DFT results

crystal  symmetry  system  functional  remark  result  measured
TlBC4N4  C2/c  phosphorus atom occupying a carbon lattice site, 1 in every 16 substituted  GAM  -  net magnetic moment of the simulation cell (spin only) 1 μ_B; maximum local spin moment 0.403 μ_B  -
Al7P2As5  Imm2  silicon atom occupying an arsenic lattice site (site 3 of 3), 1 in every 10 substituted  SevenNet-0+D3(BJ) (machine-learned potential)  -  energy of substitution 1.44 eV  -
CuLa4Mg  P4/mmm  gold atom occupying a magnesium lattice site, doped with 25% gold  PBEsol  -  N(E) within ~0.4 eV of E_F 1.171 states/eV per atom  -
Cu2Ta  P6/mmm  -  HSE06  doubtful: it includes the strain energy of another functional's geometry  formation energy 0.09 eV/atom  -
InTi8  I4/mmm  -  PET-MAD-S 1.6 (machine-learned potential)  -  G_VRH 46.71 GPa; Young's modulus (Voigt–Reuss–Hill average) 121.3 GPa; second-order elastic constant C11 176.8 GPa; second-order elastic constant C12 37.05 GPa; second-order elastic constant C13 86.87 GPa; second-order elastic constant C33 127.5 GPa  -
Nb7Ta2  C2/m  hafnium atom occupying a niobium lattice site (site 1 of 4), 1 in every 28 substituted  r²SCAN  -  energy of substitution 0.23 eV  -
HgAgRbTe2  C2/m  (100) surface, 20.6 Å thin film  mBEEF  -  EA 3.62 eV  -
Ga2SrS4  I422  -  MS1  -  calculated energy gap 3.25 eV  Ga2SrS4 (orthorhombic, Fddd): band gap = 4.4 eV